DFT results

We ran r2SCAN meta-GGA on Ga4As3Sb in P3m1 (remark: without LO-TO splitting) and found that its highest Γ-point phonon frequency is 263 cm^-1. When Nb₁₁Os in #71 is calculated with WC, the DOS near E_F (about ±0.4 eV) is 1.122 states/eV per atom. When La3AlO in Pm-3m is calculated with r2SCAN meta-GGA, the DOS near E_F (about ±0.2 eV) is 0.556 states/eV per atom, the Voigt–Reuss–Hill shear modulus is 41.64 GPa, the Hill Young's modulus E_H is 104.4 GPa, the elastic stiffness coefficient c11 is 133.6 GPa, the elastic stiffness coefficient c12 is 39.34 GPa and the elastic stiffness coefficient c44 is 38.34 GPa. When Sr₃CaRh₄Sn₄ in #107 is calculated with SevenNet-l3i5 (machine-learned potential), the incompressibility is 29 GPa. We ran PET-OMat-S (machine-learned potential) on Hf₄Pt₃NiGe₄ in #160 and found that its incompressibility is 147 GPa. We ran GGA-PBEsol on CsYTlInI₆ in #146 and found that its average ε_∞ is 4.567 and its directionally averaged long-wavelength refractive index is 2.137. We ran rVV10 on TiPt₂S₂Se₄ in #156 and found that its formation energy is -0.65 eV atom⁻¹. When Sn₂Ge₅C in #35 is calculated with OFR2, the DOS near E_F (about ±0.4 eV) is 0.153 states/eV per atom.